Relaxed structures from a DFT study of Pd at the Σ17 (410)[001] symmetric tilt grain boundary in fcc Cu

They can include metastable forms and reference structures, such as a clean host or a free molecule. Learned potentials proposed many of the starting structures, and made any amorphous part.

A slab (Cu162Pd), relaxed in r2SCAN with the first 27 atoms held:
163
Lattice="5.3635 -7.3714 0 5.3635 7.3714 0 0 0 35.94" pbc="T T F"
Cu 3.577 -2.036 16.774
Cu 7.152 -2.036 16.774
Cu 5.364 5.335 16.774
Cu 1.789 -0.191 17.088
Cu 5.364 -0.191 17.088
Cu 8.94 -0.191 17.088
Cu 5.364 -5.777 17.466
Cu 3.577 1.594 17.466
Cu 7.152 1.594 17.466
Cu 3.577 -4.198 18.611
Cu 7.152 -4.198 18.611
Cu 1.789 -2.352 18.621
Cu 5.364 -2.352 18.621
Cu 8.94 -2.352 18.621
Cu 3.577 -0.542 18.62
Cu 7.152 -0.542 18.62
Cu 5.364 3.173 18.611
Cu 5.364 6.829 18.62
Cu 5.364 -5.769 19.77
Cu 3.577 1.602 19.77
Cu 7.152 1.602 19.77
Cu 1.789 -0.186 20.148
Cu 5.364 -0.186 20.148
Cu 8.94 -0.186 20.148
Cu 3.577 -2.028 20.471
Cu 7.152 -2.028 20.471
Cu 5.364 5.343 20.471
Cu 5.375 -6.652 6.475
Cu 3.587 0.72 6.475
Cu 7.162 0.72 6.475
Cu 1.799 2.408 6.863
Cu 5.374 2.408 6.862
Cu 8.95 2.408 6.863
Cu 5.374 -3.244 7.258
Cu 3.586 4.127 7.257
Cu 7.162 4.127 7.257
Cu 3.587 -1.518 7.619
Cu 7.162 -1.518 7.619
Cu 5.375 5.853 7.619
Cu 1.798 0.187 8.034
Cu 5.374 0.188 8.034
Cu 8.95 0.187 8.034
Cu 5.374 -5.396 8.532
Cu 3.586 1.976 8.531
Cu 7.162 1.976 8.531
Cu 3.587 -3.642 8.949
Cu 7.162 -3.642 8.948
Cu 5.374 3.729 8.948
Cu 1.8 -1.917 9.368
Cu 5.375 -1.917 9.368
Cu 8.951 -1.918 9.368
Cu 3.587 -0.196 9.807
Cu 7.162 -0.197 9.807
Cu 5.375 7.175 9.806
Cu 1.799 1.532 10.246
Cu 5.374 1.532 10.246
Cu 8.95 1.532 10.246
Cu 5.375 -4.103 10.68
Cu 3.587 3.269 10.679
Cu 7.163 3.269 10.679
Cu 3.586 -2.37 11.111
Cu 7.162 -2.37 11.111
Cu 5.374 5.001 11.111
Cu 1.797 -0.637 11.544
Cu 5.372 -0.637 11.545
Cu 8.948 -0.637 11.544
Cu 5.371 -6.271 11.99
Cu 3.583 1.1 11.991
Cu 7.158 1.1 11.991
Cu 3.583 -4.541 12.422
Cu 7.159 -4.541 12.422
Cu 5.371 2.831 12.421
Cu 5.37 -2.813 12.843
Cu 3.582 4.558 12.842
Cu 7.157 4.558 12.842
Cu 3.581 -1.082 13.274
Cu 7.156 -1.082 13.274
Cu 5.369 6.29 13.274
Cu 1.792 0.662 13.716
Cu 5.368 0.662 13.717
Cu 8.944 0.662 13.716
Cu 5.368 -4.96 14.172
Cu 3.58 2.411 14.172
Cu 7.156 2.411 14.172
Cu 3.579 -3.241 14.591
Cu 7.154 -3.241 14.59
Cu 5.367 4.13 14.591
Cu 1.791 -1.539 15.008
Cu 5.366 -1.539 15.008
Cu 8.942 -1.539 15.008
Cu 5.366 -7.165 15.417
Cu 3.578 0.206 15.417
Cu 7.154 0.206 15.417
Cu 1.79 2.018 15.878
Cu 5.366 2.017 15.878
Cu 8.941 2.017 15.878
Cu 5.365 -3.649 16.42
Cu 3.577 3.722 16.42
Cu 7.153 3.722 16.419
Cu 5.364 -3.642 20.821
Cu 3.577 3.729 20.82
Cu 7.152 3.729 20.82
Cu 1.789 2.026 21.354
Cu 5.365 2.024 21.357
Cu 8.94 2.025 21.355
Cu 5.364 -7.158 21.818
Cu 3.576 0.213 21.818
Cu 7.153 0.213 21.818
Cu 1.788 -1.533 22.235
Cu 5.365 -1.532 22.236
Cu 8.941 -1.533 22.234
Cu 3.576 -3.234 22.65
Cu 7.152 -3.234 22.65
Cu 5.364 4.136 22.649
Cu 5.365 -4.95 23.065
Cu 3.578 2.42 23.063
Cu 7.152 2.421 23.063
Cu 1.79 0.675 23.513
Cu 5.367 0.671 23.516
Cu 8.943 0.675 23.513
Cu 3.577 -1.072 23.964
Cu 7.158 -1.072 23.964
Cu 5.368 6.301 23.965
Cu 5.369 -2.804 24.404
Cu 3.584 4.565 24.402
Cu 7.152 4.565 24.402
Cu 3.579 -4.526 24.818
Cu 7.161 -4.527 24.817
Cu 5.369 2.841 24.823
Cu 5.37 -6.251 25.246
Cu 3.581 1.117 25.24
Cu 7.158 1.118 25.239
Cu 1.791 -0.621 25.688
Cu 5.37 -0.627 25.69
Cu 8.949 -0.621 25.688
Cu 3.572 -2.365 26.134
Cu 7.168 -2.366 26.134
Cu 5.37 5.014 26.136
Cu 5.371 -4.089 26.567
Cu 3.583 3.287 26.579
Cu 7.157 3.287 26.578
Cu 1.791 1.576 26.987
Cu 5.369 1.559 26.986
Cu 8.947 1.576 26.987
Cu 3.574 -0.181 27.397
Cu 7.164 -0.181 27.398
Cu 5.369 7.215 27.406
Cu 5.369 -1.938 27.84
Cu 1.782 -1.959 27.89
Cu 8.955 -1.959 27.89
Cu 3.541 -3.692 28.335
Cu 7.198 -3.693 28.338
Cu 5.37 3.695 28.318
Cu 5.369 -5.4 28.739
Cu 3.601 1.949 28.684
Cu 7.138 1.949 28.684
Cu 1.806 0.247 29.075
Cu 5.369 0.232 29.088
Cu 8.932 0.246 29.075
Cu 3.568 -1.454 29.481
Cu 7.17 -1.455 29.481
Cu 5.369 5.945 29.456
Pd 5.368 -3.175 30.04

A slab (Cu161Pd), relaxed in r2SCAN with the first 27 atoms held:
162
Lattice="5.3635 -7.3714 0 5.3635 7.3714 0 0 0 35.94" pbc="T T F"
Cu 3.577 -2.036 16.774
Cu 7.152 -2.036 16.774
Cu 5.364 5.335 16.774
Cu 1.789 -0.191 17.088
Cu 5.364 -0.191 17.088
Cu 8.94 -0.191 17.088
Cu 5.364 -5.777 17.466
Cu 3.577 1.594 17.466
Cu 7.152 1.594 17.466
Cu 3.577 -4.198 18.611
Cu 7.152 -4.198 18.611
Cu 1.789 -2.352 18.621
Cu 5.364 -2.352 18.621
Cu 8.94 -2.352 18.621
Cu 3.577 -0.542 18.62
Cu 7.152 -0.542 18.62
Cu 5.364 3.173 18.611
Cu 5.364 6.829 18.62
Cu 5.364 -5.769 19.77
Cu 3.577 1.602 19.77
Cu 7.152 1.602 19.77
Cu 1.789 -0.186 20.148
Cu 5.364 -0.186 20.148
Cu 8.94 -0.186 20.148
Cu 3.577 -2.028 20.471
Cu 7.152 -2.028 20.471
Cu 5.364 5.343 20.471
Cu 5.375 -6.651 6.474
Cu 3.587 0.721 6.474
Cu 7.163 0.72 6.474
Cu 1.799 2.408 6.862
Cu 5.375 2.408 6.862
Cu 8.951 2.408 6.862
Cu 5.374 -3.244 7.257
Cu 3.586 4.128 7.257
Cu 7.162 4.127 7.257
Cu 3.587 -1.518 7.618
Cu 7.163 -1.518 7.619
Cu 5.375 5.853 7.618
Cu 1.799 0.188 8.033
Cu 5.374 0.188 8.033
Cu 8.95 0.188 8.033
Cu 5.375 -5.395 8.531
Cu 3.587 1.976 8.531
Cu 7.162 1.976 8.531
Cu 3.587 -3.642 8.948
Cu 7.163 -3.642 8.948
Cu 5.375 3.729 8.948
Cu 1.8 -1.917 9.367
Cu 5.375 -1.917 9.367
Cu 8.952 -1.917 9.367
Cu 3.587 -0.196 9.806
Cu 7.162 -0.197 9.806
Cu 5.375 7.175 9.806
Cu 1.799 1.533 10.245
Cu 5.374 1.532 10.245
Cu 8.95 1.532 10.245
Cu 5.375 -4.102 10.679
Cu 3.587 3.269 10.679
Cu 7.163 3.269 10.679
Cu 3.586 -2.37 11.111
Cu 7.162 -2.37 11.11
Cu 5.375 5.002 11.111
Cu 1.797 -0.637 11.544
Cu 5.372 -0.637 11.544
Cu 8.948 -0.637 11.544
Cu 5.371 -6.271 11.99
Cu 3.584 1.1 11.99
Cu 7.159 1.1 11.99
Cu 3.583 -4.54 12.421
Cu 7.159 -4.541 12.421
Cu 5.371 2.831 12.421
Cu 5.37 -2.813 12.842
Cu 3.582 4.558 12.842
Cu 7.158 4.558 12.843
Cu 3.581 -1.081 13.274
Cu 7.156 -1.082 13.274
Cu 5.369 6.29 13.274
Cu 1.792 0.662 13.716
Cu 5.368 0.662 13.716
Cu 8.944 0.662 13.716
Cu 5.368 -4.961 14.171
Cu 3.58 2.411 14.171
Cu 7.156 2.411 14.171
Cu 3.579 -3.241 14.59
Cu 7.155 -3.241 14.59
Cu 5.366 4.131 14.59
Cu 1.791 -1.538 15.008
Cu 5.367 -1.539 15.008
Cu 8.942 -1.539 15.008
Cu 5.366 -7.165 15.417
Cu 3.578 0.206 15.417
Cu 7.154 0.206 15.417
Cu 1.79 2.017 15.879
Cu 5.366 2.017 15.878
Cu 8.941 2.017 15.878
Cu 5.365 -3.649 16.419
Cu 3.578 3.722 16.42
Cu 7.153 3.723 16.418
Cu 5.364 -3.642 20.821
Cu 3.577 3.729 20.821
Cu 7.152 3.729 20.822
Cu 1.789 2.026 21.354
Cu 5.365 2.027 21.354
Cu 8.94 2.026 21.354
Cu 5.365 -7.158 21.819
Cu 3.577 0.213 21.818
Cu 7.153 0.213 21.82
Cu 1.789 -1.532 22.235
Cu 5.365 -1.532 22.235
Cu 8.94 -1.532 22.235
Cu 3.577 -3.232 22.649
Cu 7.152 -3.233 22.647
Cu 5.364 4.139 22.648
Cu 5.366 -4.949 23.063
Cu 3.578 2.422 23.063
Cu 7.154 2.421 23.065
Cu 1.791 0.676 23.514
Cu 5.367 0.675 23.511
Cu 8.943 0.676 23.511
Cu 3.579 -1.071 23.965
Cu 7.156 -1.071 23.968
Cu 5.368 6.3 23.965
Cu 5.369 -2.802 24.404
Cu 3.582 4.568 24.404
Cu 7.156 4.567 24.405
Cu 3.582 -4.525 24.815
Cu 7.159 -4.523 24.814
Cu 5.37 2.846 24.815
Cu 5.37 -6.251 25.241
Cu 3.583 1.12 25.241
Cu 7.158 1.115 25.248
Cu 1.794 -0.623 25.689
Cu 5.37 -0.621 25.686
Cu 8.946 -0.622 25.686
Cu 3.581 -2.36 26.139
Cu 7.159 -2.358 26.138
Cu 5.371 5.012 26.139
Cu 5.371 -4.077 26.57
Cu 3.582 3.294 26.57
Cu 7.158 3.291 26.572
Cu 1.794 1.578 26.979
Cu 5.37 1.573 26.98
Cu 8.944 1.573 26.98
Cu 3.577 -0.178 27.394
Cu 7.157 -0.187 27.408
Cu 5.374 7.193 27.394
Cu 1.794 -1.972 27.905
Cu 5.364 -1.962 27.884
Cu 8.949 -1.964 27.887
Cu 3.583 -3.681 28.317
Cu 7.157 -3.683 28.323
Cu 5.37 3.69 28.318
Cu 5.372 -5.405 28.675
Cu 3.578 1.967 28.675
Cu 7.158 1.966 28.678
Cu 1.794 0.25 29.068
Cu 5.347 0.272 29.072
Cu 8.967 0.271 29.072
Cu 3.585 -1.437 29.455
Cu 5.366 5.934 29.455
Pd 7.156 -1.446 29.622

A slab (Cu161Pd), relaxed in r2SCAN with the first 27 atoms held:
162
Lattice="5.3635 -7.3714 0 5.3635 7.3714 0 0 0 35.94" pbc="T T F"
Cu 3.577 -2.036 16.774
Cu 7.152 -2.036 16.774
Cu 5.364 5.335 16.774
Cu 1.789 -0.191 17.088
Cu 5.364 -0.191 17.088
Cu 8.94 -0.191 17.088
Cu 5.364 -5.777 17.466
Cu 3.577 1.594 17.466
Cu 7.152 1.594 17.466
Cu 3.577 -4.198 18.611
Cu 7.152 -4.198 18.611
Cu 1.789 -2.352 18.621
Cu 5.364 -2.352 18.621
Cu 8.94 -2.352 18.621
Cu 3.577 -0.542 18.62
Cu 7.152 -0.542 18.62
Cu 5.364 3.173 18.611
Cu 5.364 6.829 18.62
Cu 5.364 -5.769 19.77
Cu 3.577 1.602 19.77
Cu 7.152 1.602 19.77
Cu 1.789 -0.186 20.148
Cu 5.364 -0.186 20.148
Cu 8.94 -0.186 20.148
Cu 3.577 -2.028 20.471
Cu 7.152 -2.028 20.471
Cu 5.364 5.343 20.471
Cu 5.374 -6.65 6.473
Cu 3.586 0.721 6.474
Cu 7.162 0.721 6.474
Cu 1.799 2.409 6.862
Cu 5.374 2.409 6.862
Cu 8.95 2.409 6.862
Cu 5.374 -3.243 7.256
Cu 3.586 4.128 7.256
Cu 7.161 4.128 7.256
Cu 3.587 -1.517 7.618
Cu 7.162 -1.517 7.618
Cu 5.374 5.854 7.618
Cu 1.798 0.189 8.033
Cu 5.374 0.189 8.033
Cu 8.95 0.189 8.033
Cu 5.374 -5.395 8.53
Cu 3.586 1.977 8.531
Cu 7.162 1.977 8.531
Cu 3.586 -3.641 8.948
Cu 7.162 -3.641 8.948
Cu 5.374 3.73 8.948
Cu 1.8 -1.916 9.367
Cu 5.375 -1.916 9.367
Cu 8.951 -1.916 9.367
Cu 3.586 -0.195 9.806
Cu 7.162 -0.195 9.806
Cu 5.374 7.176 9.806
Cu 1.798 1.533 10.245
Cu 5.374 1.533 10.245
Cu 8.95 1.533 10.245
Cu 5.374 -4.102 10.678
Cu 3.587 3.27 10.679
Cu 7.162 3.27 10.679
Cu 3.586 -2.369 11.111
Cu 7.162 -2.369 11.111
Cu 5.374 5.002 11.111
Cu 1.796 -0.636 11.544
Cu 5.372 -0.636 11.544
Cu 8.948 -0.636 11.544
Cu 5.371 -6.27 11.989
Cu 3.583 1.101 11.99
Cu 7.159 1.101 11.99
Cu 3.583 -4.54 12.421
Cu 7.158 -4.54 12.421
Cu 5.371 2.832 12.421
Cu 5.369 -2.813 12.842
Cu 3.581 4.559 12.842
Cu 7.157 4.559 12.842
Cu 3.581 -1.081 13.274
Cu 7.156 -1.081 13.274
Cu 5.368 6.291 13.274
Cu 1.792 0.662 13.716
Cu 5.368 0.662 13.715
Cu 8.944 0.662 13.716
Cu 5.367 -4.96 14.172
Cu 3.579 2.411 14.171
Cu 7.156 2.411 14.171
Cu 3.579 -3.241 14.59
Cu 7.154 -3.241 14.59
Cu 5.366 4.131 14.591
Cu 1.791 -1.538 15.008
Cu 5.366 -1.538 15.007
Cu 8.942 -1.538 15.008
Cu 5.366 -7.165 15.417
Cu 3.578 0.207 15.417
Cu 7.154 0.207 15.417
Cu 1.79 2.017 15.879
Cu 5.366 2.018 15.877
Cu 8.941 2.018 15.879
Cu 5.365 -3.649 16.419
Cu 3.577 3.722 16.419
Cu 7.153 3.723 16.42
Cu 5.364 -3.643 20.825
Cu 3.577 3.729 20.82
Cu 7.151 3.729 20.819
Cu 1.79 2.025 21.359
Cu 5.364 2.022 21.356
Cu 8.941 2.025 21.359
Cu 5.365 -7.155 21.821
Cu 3.577 0.212 21.818
Cu 7.153 0.213 21.818
Cu 1.788 -1.532 22.236
Cu 5.365 -1.529 22.233
Cu 8.942 -1.531 22.235
Cu 3.572 -3.233 22.646
Cu 7.158 -3.232 22.646
Cu 5.364 4.138 22.647
Cu 5.367 -4.948 23.074
Cu 3.585 2.419 23.066
Cu 7.146 2.42 23.066
Cu 1.796 0.673 23.514
Cu 5.367 0.67 23.52
Cu 8.938 0.674 23.515
Cu 3.577 -1.069 23.969
Cu 7.16 -1.067 23.969
Cu 5.368 6.299 23.966
Cu 5.37 -2.786 24.381
Cu 3.59 4.571 24.407
Cu 7.148 4.571 24.407
Cu 3.555 -4.529 24.806
Cu 7.186 -4.53 24.806
Cu 5.37 2.849 24.828
Cu 5.37 -6.277 25.236
Cu 3.591 1.115 25.254
Cu 7.149 1.115 25.254
Cu 1.791 -0.618 25.701
Cu 5.369 -0.63 25.705
Cu 8.949 -0.618 25.701
Cu 3.55 -2.33 26.148
Cu 7.191 -2.331 26.15
Cu 5.371 5.02 26.154
Pd 5.37 -4.075 26.609
Cu 3.586 3.298 26.59
Cu 7.156 3.297 26.589
Cu 1.828 1.553 27.012
Cu 5.369 1.577 26.998
Cu 8.91 1.552 27.01
Cu 3.589 -0.173 27.423
Cu 7.148 -0.174 27.423
Cu 5.37 7.208 27.416
Cu 1.784 -1.953 27.922
Cu 8.954 -1.954 27.924
Cu 5.368 -1.933 27.959
Cu 5.37 3.707 28.343
Cu 3.534 -3.668 28.382
Cu 7.205 -3.667 28.385
Cu 3.6 1.975 28.711
Cu 7.138 1.973 28.711
Cu 5.368 -5.434 28.759
Cu 1.801 0.263 29.104
Cu 5.369 0.264 29.105
Cu 8.938 0.262 29.103
Cu 3.565 -1.42 29.492
Cu 7.171 -1.419 29.492
Cu 5.37 5.965 29.483

A slab (Cu161Pd), relaxed in r2SCAN with the first 27 atoms held:
162
Lattice="5.3635 -7.3714 0 5.3635 7.3714 0 0 0 35.94" pbc="T T F"
Cu 3.577 -2.036 16.774
Cu 7.152 -2.036 16.774
Cu 5.364 5.335 16.774
Cu 1.789 -0.191 17.088
Cu 5.364 -0.191 17.088
Cu 8.94 -0.191 17.088
Cu 5.364 -5.777 17.466
Cu 3.577 1.594 17.466
Cu 7.152 1.594 17.466
Cu 3.577 -4.198 18.611
Cu 7.152 -4.198 18.611
Cu 1.789 -2.352 18.621
Cu 5.364 -2.352 18.621
Cu 8.94 -2.352 18.621
Cu 3.577 -0.542 18.62
Cu 7.152 -0.542 18.62
Cu 5.364 3.173 18.611
Cu 5.364 6.829 18.62
Cu 5.364 -5.769 19.77
Cu 3.577 1.602 19.77
Cu 7.152 1.602 19.77
Cu 1.789 -0.186 20.148
Cu 5.364 -0.186 20.148
Cu 8.94 -0.186 20.148
Cu 3.577 -2.028 20.471
Cu 7.152 -2.028 20.471
Cu 5.364 5.343 20.471
Cu 5.32 -6.7 6.454
Cu 3.638 0.674 6.454
Cu 7.16 0.711 6.474
Pd 1.797 2.449 6.701
Cu 5.377 2.403 6.86
Cu 8.945 2.401 6.86
Cu 5.326 -3.208 7.252
Cu 7.161 4.122 7.262
Cu 3.63 4.165 7.251
Cu 3.573 -1.514 7.631
Cu 7.16 -1.529 7.617
Cu 5.386 5.857 7.632
Cu 1.797 0.198 8.019
Cu 5.38 0.182 8.043
Cu 8.94 0.18 8.043
Cu 5.372 -5.397 8.519
Cu 3.585 1.976 8.519
Cu 7.16 1.972 8.532
Cu 7.161 -3.643 8.942
Cu 3.581 -3.647 8.954
Cu 5.377 3.725 8.953
Cu 1.799 -1.91 9.372
Cu 5.373 -1.92 9.373
Cu 8.949 -1.921 9.373
Cu 3.584 -0.19 9.807
Cu 7.16 -0.198 9.809
Cu 5.376 7.181 9.807
Cu 1.798 1.534 10.245
Cu 5.37 1.533 10.245
Cu 8.952 1.533 10.245
Cu 5.375 -4.106 10.677
Cu 3.585 3.266 10.678
Cu 7.162 3.268 10.682
Cu 3.586 -2.37 11.112
Cu 7.161 -2.373 11.109
Cu 5.374 5.002 11.112
Cu 1.797 -0.634 11.545
Cu 5.371 -0.637 11.544
Cu 8.948 -0.636 11.544
Cu 5.371 -6.27 11.99
Cu 3.582 1.101 11.99
Cu 7.158 1.101 11.99
Cu 3.583 -4.54 12.422
Cu 7.158 -4.54 12.421
Cu 5.371 2.832 12.422
Cu 5.369 -2.814 12.842
Cu 3.582 4.559 12.842
Cu 7.157 4.559 12.842
Cu 3.581 -1.081 13.274
Cu 7.156 -1.081 13.273
Cu 5.368 6.291 13.274
Cu 1.791 0.662 13.718
Cu 5.367 0.663 13.716
Cu 8.943 0.662 13.716
Cu 5.367 -4.961 14.172
Cu 3.579 2.41 14.172
Cu 7.155 2.411 14.173
Cu 3.578 -3.241 14.591
Cu 7.154 -3.241 14.59
Cu 5.366 4.13 14.591
Cu 1.79 -1.539 15.008
Cu 5.366 -1.539 15.007
Cu 8.941 -1.539 15.008
Cu 5.365 -7.166 15.418
Cu 3.578 0.206 15.418
Cu 7.154 0.207 15.415
Cu 1.79 2.018 15.88
Cu 5.365 2.017 15.879
Cu 8.941 2.018 15.879
Cu 5.365 -3.649 16.419
Cu 3.577 3.722 16.419
Cu 7.153 3.723 16.421
Cu 5.365 -3.642 20.82
Cu 3.576 3.729 20.821
Cu 7.152 3.73 20.82
Cu 1.789 2.025 21.355
Cu 5.365 2.025 21.355
Cu 8.941 2.025 21.355
Cu 5.365 -7.159 21.819
Cu 3.577 0.213 21.819
Cu 7.153 0.213 21.819
Cu 1.789 -1.532 22.236
Cu 5.365 -1.532 22.236
Cu 8.94 -1.532 22.236
Cu 3.577 -3.234 22.648
Cu 7.152 -3.234 22.648
Cu 5.364 4.138 22.648
Cu 5.365 -4.951 23.063
Cu 3.577 2.421 23.063
Cu 7.153 2.421 23.062
Cu 1.791 0.673 23.513
Cu 5.366 0.673 23.514
Cu 8.942 0.673 23.514
Cu 3.579 -1.073 23.967
Cu 7.155 -1.072 23.967
Cu 5.367 6.299 23.967
Cu 5.368 -2.804 24.403
Cu 3.581 4.567 24.403
Cu 7.156 4.567 24.403
Cu 3.582 -4.525 24.815
Cu 7.157 -4.525 24.815
Cu 5.37 2.846 24.815
Cu 5.37 -6.253 25.242
Cu 3.582 1.118 25.242
Cu 7.158 1.118 25.242
Cu 1.794 -0.625 25.691
Cu 5.37 -0.625 25.691
Cu 8.946 -0.625 25.691
Cu 3.583 -2.361 26.14
Cu 7.158 -2.361 26.14
Cu 5.37 5.011 26.14
Cu 5.37 -4.079 26.572
Cu 3.583 3.292 26.572
Cu 7.158 3.292 26.572
Cu 1.794 1.574 26.98
Cu 5.369 1.574 26.98
Cu 8.945 1.574 26.98
Cu 3.582 -0.177 27.396
Cu 7.157 -0.178 27.396
Cu 5.37 7.194 27.396
Cu 1.794 -1.97 27.902
Cu 5.369 -1.97 27.902
Cu 8.945 -1.97 27.902
Cu 3.582 -3.679 28.322
Cu 7.158 -3.679 28.322
Cu 5.37 3.693 28.322
Cu 5.369 -5.403 28.678
Cu 3.581 1.968 28.678
Cu 7.157 1.968 28.678
Cu 1.794 0.255 29.067
Cu 5.37 0.255 29.067
Cu 8.946 0.255 29.067
Cu 3.582 -1.431 29.455
Cu 7.157 -1.431 29.455
Cu 5.369 5.94 29.455
